* single F-for-O substitution in an amorphous InGaZnO₄ model obtained by cooling at 270 K ps⁻¹, O site, original bond lengths Ga–O 1.87 Å, Zn–O 2.03 and 2.05 Å, In–O 2.26 Å: hybrid DFT (HSE06) (remark: a learned potential made the glass; not checked against measurements; one site in one model; includes a lasting rearrangement of the glass) E_CBM - E(+1/−1) -0.51 eV
* bare TiN(100) surface, reaction Hacac → C5H7O2* + H* (by C-H scission, with the H going to the surface's N; Hacac = acetylacetone (enol)), cell footprint 1.16 nm²: rev-vdW-DF2//r²SCAN+rVV10 (remark: not checked against measurements) reaction energy to the adsorbed products, relative to the separated reactants -0.89 eV